Simulation summary

Hf0.5Zr0.5O2 + 3.12 at.% Be (cation basis), orthorhombic Pbca, antipolar, with 1.56% of O sites empty to balance the dopant charge, Zr16Hf15BeO63 SQS supercell, one configuration, matched to the polar phase's (111) plane at +2% biaxial strain, own lowest-energy orientation; r²SCAN+rVV10; V/N_cation 34.29 Å^3; mean in-plane stress (tensile positive) 8.4 GPa
heavily doped InSb (F-43m) with 6.25% substitution of Sb by Si ([Si] = 9.0×10²⁰ cm⁻³), regular array of uncharged dopant atoms, r2SCAN+rVV10-optimized cell of the undoped host, spin-orbit effects omitted; DFT-r2SCAN (remark: not checked against measurements); rms hole–defect scattering matrix element of the dopant multiplied by supercell volume Ω, for q = 0.68 Å⁻¹ at 0.27 eV from the valence band maximum 35 eV Å³
the reaction Mo(CH3C(CH2)(CH3)N)((CH3)3CN)* → Mo((CH3)3CN)* + CH3C(CH2)(CH3)N* on Mo/Si-terminated tetragonal MoSi2(110); RPBE//rev-vdW-DF2; ETS − EIS, with the adsorbed reactant as initial state 1.69 eV
the aqueous cleavage of the In-P bond of In(OH)2(H2O)-PH2 (a cluster model of InP) by acid hydrolysis with H3O⁺, no further explicit waters, etchant at 1 mol/L, hydrolysis; ωB97M-V/SMD//B3LYP-D4 (remark: this method missed its lab check; the metal has fewer neighbors than in many solids, so may react far more easily than its film; the metal may hold too few waters; with so few waters the barrier may be far off; ωB97M-V's barriers on metals are below measured ones); electronic part (gas phase) of the Gibbs activation barrier at 25 °C 122.1 kJ/mol; continuum solvation contribution to the Gibbs energy of activation at 25 °C 0.3 kJ/mol; ΔZPE term of the free-energy barrier ΔG‡ at 25 °C -10.8 kJ/mol; thermal enthalpy term ΔH‡_therm of the Gibbs energy of activation at 25 °C -6.2 kJ/mol; activation entropy term −TΔS‡ at 25 °C 11.6 kJ/mol
HfO2 + 6.25 at.% Sc (cation basis), orthorhombic Pbca, antipolar, with 1.56% of O sites empty to balance the dopant charge, Hf30Sc2O63 SQS supercell, one configuration, matched to the polar phase's (111) plane at -3% biaxial strain, own lowest-energy orientation; DFT-PBEsol (remark: not checked against measurements); pseudocubic short-axis length 4.946 Å; median of the three pseudocubic lattice parameters 5.008 Å; pseudocubic long-axis length 5.160 Å
amorphous GaZnO_x (Ga/Zn = 1/1), O atom (bonded to 2 Ga and 1 Zn; 2.98 Å from the defect) at an O vacancy (charge 0; the missing O was bonded to 1 Ga and 2 Zn; nearest metals Ga at 1.5 Å, Zn at 1.6 Å, Zn at 1.8 Å, Zn at 2.9 Å and Zn at 3.8 Å); HSE06 on r²SCAN geometries (remark: such values missed their lab check; a learned potential made the glass); ¹⁷O QCC (C_Q) 5.34 MHz
Al(CH3)2Cl* on Al-terminated RuAl(100) precovered by CO* at 11.2 nm⁻², supercell area of 1.07 nm²; RPBE//rev-vdW-DF2 (remark: a rough estimate, and no saddle); molecular penetration barrier of the covering layer, gas-phase reference 5.66 eV
gas-phase oxidative addition NbHCp2 + NH3 → NbH2(NH2)Cp2; ωB97X-D3(BJ); N···H distance for the cleaved bond in the product 2.16 Å; Mayer bond order (MBO) of the cleaved N–H bond in the product 0.00; length of the newly formed Nb–N bond in the product 2.07 Å; Mayer bond order of the product's new niobium–nitrogen bond 1.04; length of the newly formed Nb–H bond in the product 1.73 Å; Mayer bond order of the product's new niobium–hydrogen bond 0.84
RhCl(CO)* dissociation into RhCl* and CO* on O-precovered Rh(211) (15.0 O/nm²), supercell area of 1.07 nm²; harmonic transition-state theory on RPBE//rev-vdW-DF2 (remark: the surface itself rearranges; the layer rearranges into a higher form than its reference, and a lower one may exist; an adsorbed state may be short-lived; the search may have missed a lower arrangement of the layer); log10(k_rev/s⁻¹) at 300 °C, per site at unit coverages 4.6
interstitial F near the interface of amorphous Al2O3 on amorphous InGaZn4O7, 5.3 Å into the amorphous Al2O3 from interface 1, bonded to 2 Al at charge +1, bonded to 1 Al at charge -1; DFT-r2SCAN (remark: one site in one model; shallow levels aren't counted; includes a wider rearrangement of the stack; its depth differs with its charge); energetically favored charge state with the Fermi level at the top of the valence band of amorphous InGaZn4O7 0.00 e; stable charge state at the CBM of amorphous InGaZn4O7 -1 e
orthorhombic PtSi (#62), free-standing [010] nanowire (d = 1.35 nm), 34 atoms/cell, cell formula Pt17Si17, 300 K, I ∥ wire axis; PBEsol + non-self-consistent spin-orbit coupling on rescaled r²SCAN geometries (remark: not checked against measurements); ballistic conductance at E − EF = -0.2 eV 8.28 G₀; ballistic conductance at E − EF = -0.1 eV 8.68 G₀; ballistic conductance at E − EF = +0.1 eV 7.48 G₀; ballistic conductance at E − EF = +0.2 eV 7.44 G₀
monoclinic ZrO2, Mg_Zr-C_O associate, charge 0, at a 3-fold site of O, C1 symmetry, local vibrational mode: the only one, mainly a stretch of O-C; RPBE at r²SCAN's lattice (remark: its lab check passed, but had no case like this); harmonic frequency 1237 cm⁻¹